Calculated properties

* monoclinic AgCuIn$_2$Te$_3$S in Cm: N12 ΔH$_{mix}$ relative to AgCuIn$_2$S$_4$ (I$\bar{4}$2m) and AgCuIn$_2$Te$_4$ (I$\bar{4}$2m) 19.96 meV atom⁻¹
* AgCuIn2Te2S2 in Fmm2: N12 ΔH$_{mix}$ relative to AgCuIn$_2$S$_4$ (I$\bar{4}$2m) and AgCuIn$_2$Te$_4$ (I$\bar{4}$2m) 44.05 meV atom⁻¹